First-principles data

Within PBEsol, wurtzite ZnO (P6₃mc) (+1.2% biaxial strain in the (10-10) plane) is found to have a me* of 0.13 m_0. In experiments on unstrained ZnO (wurtzite, P63mc), the electron mass is 0.27 m_e.
Within HSE06, Ir2 V1 (Cmcm) is found to have an average DOS within approximately ±0.2 eV of the Fermi level of 0.669 states/eV per atom.